SOGGA run on MgMn2NAs in Cmcm (remark: doubtful: it includes the strain energy of another functional's geometry) finished: energy of formation = -0.42 eV per atom
PET-OMAD-S (machine-learned potential) run on TiTa2N in P4/nmm finished: energy of formation = -0.91 eV per atom
DFT-PBEsol run on K2HgGeSe4 in I-42m finished: energy of formation = -0.69 eV per atom
MS-PBEl run on GaSiO3 in P-31m finished: energy of formation = -2.03 eV per atom
DFT-r2SCAN run on KTlIn2Cl4 in P2/m finished: energy of formation = -1.30 eV per atom
DFT-HSE06 run on ScCuSn in P63mc (remark: doubtful: it includes the strain energy of another functional's geometry) finished: energy of formation = -0.63 eV per atom
DFT-r2SCAN run on Ag3Tl3TeSe5 in Cm finished: energy of formation = -0.18 eV per atom
MACE-MPA-0 (machine-learned potential) run on titanite-type CaAlTaO5 finished: energy of formation = -3.23 eV per atom
DFT-PBEsol run on Sc2Te in I4/mmm finished: energy of formation = -0.86 eV per atom
AM05 run on Li2InAlSe4 in I-4 (remark: doubtful: it includes the strain energy of another functional's geometry) finished: energy of formation = -0.94 eV per atom
DFT-r2SCAN run on BeHf in Cmcm finished: energy of formation = -0.11 eV per atom
MACE-MPA-0 (machine-learned potential) run on Pd2Ni4AgAuSn4 in Immm finished: energy of formation = -0.15 eV per atom
optPBE-vdW run on Ba2CaSr3F6 in C2/m finished: energy of formation = -3.01 eV per atom
WC run on RhNiP in F-43m finished: energy of formation = -0.65 eV per atom
DFT-r2SCAN run on Ba2AuAs in Fm-3m finished: energy of formation = -1.15 eV per atom
DFT-r2SCAN run on YNbN2 in P63/mmc finished: energy of formation = -1.66 eV per atom
PET-OMat-S (machine-learned potential) run on Cu2Ag in P4/nmm finished: energy of formation = 0.16 eV per atom
r²SCAN+D3(BJ) run on SrAgF4 in I4/mcm (remark: doubtful: it includes the strain energy of another functional's geometry) finished: energy of formation = -2.76 eV per atom
vdW-DF-C09 run on BaCaAu2AsP in C2/m (remark: doubtful: it includes the strain energy of another functional's geometry) finished: energy of formation = -0.93 eV per atom
DFT-PBEsol run on Ag2HgSiSe4 in Pmn21 finished: energy of formation = -0.24 eV per atom
DFT-HSE06 run on Hf2TiMnAl3 in P6mm (remark: doubtful: it includes the strain energy of another functional's geometry) finished: energy of formation = -0.32 eV per atom
DFT (LDA) run on In4Al2NSb5 in Pm (remark: doubtful: it includes the strain energy of another functional's geometry) finished: energy of formation = -0.03 eV per atom
DFT-r2SCAN run on VWCr2 in Fm-3m finished: energy of formation = 0.07 eV per atom
DFT-HSE06 run on Sc2GaC in P63/mmc finished: energy of formation = -0.67 eV per atom
PET-OMat-S (machine-learned potential) run on WTi3N4 in P3m1 finished: energy of formation = -1.09 eV per atom
DFT-PBEsol run on B6AsN5 in P31m finished: energy of formation = -0.72 eV per atom
mBEEF run on NaMgZnBO3Br2 in R3 finished: energy of formation = -2.20 eV per atom
DFT-r2SCAN run on Cd3Al2GaSb3Te3 in Cm finished: energy of formation = -0.39 eV per atom
DFT-PBEsol run on HfTi3Ga2 in P-3m1 finished: energy of formation = -0.43 eV per atom
DFT-r2SCAN run on NaAgPtH6 in P312 finished: energy of formation = -0.15 eV per atom
DFT-HSE06 run on HfPtNiZn in F-43m finished: energy of formation = -0.72 eV per atom
MACE-MPA-0+D3(BJ) (machine-learned potential) run on Bi3AsS6 in R3m finished: energy of formation = -0.39 eV per atom